Task: estimate the DFT-r2SCAN result for IrPtGe₄ (P4/mmm).
Answer: ΔHf -0.27 eV atom⁻¹

Q: What does DFT-PBEsol give for Al6TeO12 (R-3)?
A: The ΔHf is -2.57 eV atom⁻¹.

Task: estimate the TM result for Fe9Zn2Cd (Cmmm) (remark: doubtful: it includes the strain energy of another functional's geometry).
Answer: ΔHf 0.17 eV atom⁻¹

Q: What does rVV10 give for GaAlS₂Se (Cm)?
A: The ΔHf is -0.90 eV atom⁻¹.

Task: estimate the rVV10 result for Zr2S2SeTe (P3m1).
Answer: ΔHf -1.39 eV atom⁻¹

Q: What does DFT-r2SCAN give for HfPbO4 (Pmmm)?
A: The ΔHf is -2.42 eV atom⁻¹.

Task: estimate the DFT-HSE06 result for ordered Ta₁.₅Nb₀.₅Mn (Fmm2) (remark: doubtful: it relaxed to a cell whose proportions differ from the given one's by over 8%).
Answer: ΔHf 0.58 eV atom⁻¹

Q: What does DFT-HSE06 give for Li₂AlF₆ (P3̄m1)?
A: The ΔHf is -2.76 eV atom⁻¹.

Task: estimate the DFT-PBEsol result for TiZrCu (I4mm).
Answer: ΔHf -0.12 eV atom⁻¹

Q: What does DFT-PBEsol give for BaCaOTe (P63mc)?
A: The ΔHf is -2.10 eV atom⁻¹.

Task: estimate the BLYP result for Na3ScP2O8 (C2/m) (remark: doubtful: it includes the strain energy of another functional's geometry).
Answer: ΔHf -2.60 eV atom⁻¹

Q: What does DFT-r2SCAN give for Sr₃In (P4/mmm)?
A: The ΔHf is -0.28 eV atom⁻¹.

Task: estimate the TPSS result for In₄N₃As (Pmm2) (remark: doubtful: it includes the strain energy of another functional's geometry).
Answer: ΔHf 0.15 eV atom⁻¹

Q: What does DFT (LDA) give for ZrNb₃C₂N₂ (Pmmm) (remark: doubtful: it includes the strain energy of another functional's geometry)?
A: The ΔHf is -1.20 eV atom⁻¹.

Task: estimate the r²SCAN+rVV10 result for ordered Mg₀.₅Hg₀.₅Se (P3m1) (remark: doubtful: it includes the strain energy of another functional's geometry).
Answer: ΔHf -0.82 eV atom⁻¹

Q: What does DFT-PBEsol give for SrSnS2 (P4/mmm)?
A: The ΔHf is -1.33 eV atom⁻¹.

Task: estimate the DFT-r2SCAN result for SrAu2Ge2 (I4/mmm).
Answer: ΔHf -0.45 eV atom⁻¹

Q: What does r²SCAN+SOC give for TaRu3 (Pm-3m)?
A: The ΔHf is -0.20 eV atom⁻¹.

Q: What does DFT-r2SCAN give for SrCO₃ (P2₁/m)?
A: The ΔHf is -2.47 eV atom⁻¹.
As measured, SrCO3 (strontianite, Pnma) has a formation enthalpy of -1218 kJ/mol (298 K).

Task: estimate the r²SCAN+rVV10 result for InGa₆P₄Sb₃ (Cm).
Answer: ΔHf -0.30 eV atom⁻¹

Task: estimate the optB88-vdW result for Hf2N2AtBr (C2/c) (remark: doubtful: it includes the strain energy of another functional's geometry).
Answer: ΔHf -1.86 eV atom⁻¹

Q: What does DFT-HSE06 give for Ag3C3N3Te2S (Cm)?
A: The ΔHf is 0.29 eV atom⁻¹.

Task: estimate the PET-OMat-S (machine-learned potential) result for La₂CoSn (R3m).
Answer: ΔHf -0.30 eV atom⁻¹

Q: What does DFT-HSE06 give for Ti₂CuB₂ (Cmmm)?
A: The ΔHf is -0.72 eV atom⁻¹.